* monoclinic HZO in Pc, point defect Fe$_{Hf}$, polar orthorhombic phase, Hf and Zr in alternate (001) planes, charge -1, spin 5/2, about C1 symmetry, nucleus: Hf with 7 O at 2.03 to 2.30 Å, 3.71 Å from the atom with the most spin: DFT-HSE06 integrated spin magnetization in the atom's Voronoi volume 0.004 electrons, p-orbital spin population in the atom's PAW sphere 0.001 electrons, N$_{d}$↑ − N$_{d}$↓ in the atom's PAW sphere 0.003 electrons